First-principles data

HfTiN [Pmn2_1], +1.6% strain applied along the [010] axis
functional: r²SCAN
longest distance from N to its first shell of neighbours: 2.230 Å
mean transverse strain: -0.646 %

AlB7N8 [Cmm2], -3% strain applied along the [001] axis
functional: PBE+D3(BJ)
longest distance from N to its first shell of neighbours: 1.493 Å
mean transverse strain: 0.395 %

KNaH4N2 [Pm], at a pressure of 4.5 GPa
functional: r²SCAN
longest distance from N to its first shell of neighbours: 1.022 Å
change in volume: -18.59 %

Sc3Ta3Al2N2 [Amm2], +1% uniaxial strain along [100]
functional: PBEsol
longest distance from N to its first shell of neighbours: 2.249 Å
mean transverse strain: -0.279 %

Zn6WTeN8 [Pm], +1.2% strain applied along the [001] axis
functional: PBEsol
longest distance from N to its first shell of neighbours: 2.065 Å
mean transverse strain: -0.351 %

AlB5N6 [Cm], at a pressure of 4 GPa
functional: LDA
longest distance from N to its first shell of neighbours: 1.810 Å
change in volume: -1.115 %

AlP2N3 [C2/m], +0.5% biaxial strain in the (001) plane
functional: rev-vdW-DF2
longest distance from N to its first shell of neighbours: 1.887 Å
strain normal to the (001) plane: -0.514 %

Zn3In2Si3N8 [Pm], -0.5% strain applied along the [100] axis
functional: PBEsol
longest distance from N to its first shell of neighbours: 2.079 Å
mean transverse strain: 0.127 %